Calculated properties

With PET-OMat-S (machine-learned potential), we obtain for Pt3TeSe2S3 [Cm] (remark: doubtful: it includes the strain energy of another functional's geometry) a mixing enthalpy with respect to Cm Pt₃TeS₅ and Cm Pt₃TeSe₅ of 4.919 meV atom⁻¹.